Calculated properties

Formula & Space group & Case & Method & Remark & Result \\
\hline
Y$_2$SnC & R$\bar{3}$m, no. 166 & neutral interstitial H (H$_{i}$), vs. pure elements, 28 atoms/cell & LDA & doubtful: it includes the strain energy of another functional's geometry & formation enthalpy -0.75 eV \\
NbMo$_2$Se$_6$ & Cm, no. 8 & two-dimensional crystal, N = 2 layers & r2SCAN+D3(BJ)-ATM & - & DOS within ~0.2 eV of E$_F$ 0.439 states/eV per atom \\
ZnHg$_7$Se$_4$Te$_4$ & P3m1, no. 156 & - & PET-OMAD-S+D3(BJ) (machine-learned potential) & - & formation energy from the elements -0.11 eV per atom \\
BiB2O4F & P32 & zinc atom occupying a boron lattice site (next to 1 F and 3 O), 1 of 6 replaced & TM & doubtful: it includes the strain energy of another functional's geometry & ΔE$_{sub}$ 4.97 eV \\